DFT results

RuSiTi (Ima2); DFT-PBE; formation energy -0.87 eV/atom
monoclinic CuF2 (P21/c); r2SCAN+rVV10; formation energy -1.85 eV/atom [experimental value: formation enthalpy = -539 kJ/mol (298 K)]
Zn(OH)$_{2}$·3H$_{2}$O (Cc); r2SCAN+rVV10; formation energy -1.14 eV/atom
Cl$_{7}$PtY (R3); r2SCAN+rVV10; formation energy -1.51 eV/atom
AuK$_{3}$O$_{2}$ (P4$_{2}$/mnm); DFT-PBE; formation energy -1.04 eV/atom
AuInSm (P$\bar{6}$2m); DFT-r2SCAN; formation energy -0.87 eV/atom
Dy$_{4}$Ir$_{7}$Sn$_{6}$ (Im$\bar{3}$m); DFT-r2SCAN; formation energy -0.78 eV/atom
KLiS·3H$_{2}$O (R3); r2SCAN+rVV10; formation energy -1.15 eV/atom
SrGe(BO3)2 (R-3); PBE0; formation energy -2.48 eV/atom
Ga$_{2}$Li$_{5}$ (R$\bar{3}$m); DFT-PBE; formation energy -0.27 eV/atom
Mg$_{3}$Pb (Pm$\bar{3}$m); DFT-r2SCAN; formation energy -0.09 eV/atom
Ru$_{3}$Si$_{3}$Sr$_{2}$ (P4/nmm); DFT-r2SCAN; formation energy -0.70 eV/atom
C15 Be$_{2}$Ta; DFT-r2SCAN; formation energy -0.22 eV/atom
N$_{5}$Nb$_{3}$ (Pnma); DFT-r2SCAN; formation energy -0.93 eV/atom
MnF3 (C2/c); r2SCAN+rVV10; formation energy -2.86 eV/atom [experimental value: formation enthalpy = -1071.1 kJ/mol (298 K)]
InRbTe$_{2}$ (I4/mcm); DFT-PBE; formation energy -0.71 eV/atom
Na$_{5}$NiO$_{4}$ (Pmmn); DFT-r2SCAN; formation energy -1.37 eV/atom
BaGe$_{2}$ (P$\bar{3}$m1); DFT-r2SCAN; formation energy -0.60 eV/atom
Sc2CrFeSi2 (P21/m); DFT-r2SCAN; formation energy -0.59 eV/atom
CoNiSi$_{2}$W$_{2}$ (Ama2), ISPIN = 1; DFT-r2SCAN; formation energy -0.39 eV/atom
Li3SbO4 (C2/c); DFT-r2SCAN; formation energy -2.02 eV/atom
K$_{3}$O$_{4}$Sb (I$\bar{4}$2m); DFT-r2SCAN; formation energy -1.69 eV/atom
Cs7Th6ICl30 (R-3); r2SCAN+rVV10; formation energy -2.52 eV/atom
brannerite-type CdO$_{6}$V$_{2}$ (C2/m); DFT-r2SCAN; formation energy -2.30 eV/atom